Task: estimate the HSEsol result for orthorhombic CsCuAl2Se4 (Ima2).
Answer: volume per atom 31 Å³/atom

Q: What does DFT (r2SCAN) give for TiSi2N4 (R-3m)?
A: The volume per atom is 10 Å³/atom.

Q: What does hybrid DFT (HSE06) give for trigonal TlGeTeO6 (P312)?
A: The calculated band gap E_g is 1.7 eV.

Task: estimate the r2SCAN+rVV10 result for monoclinic HgIn2GaSnP5 (P21).
Answer: net magnetic moment μ 0.0 μB per atom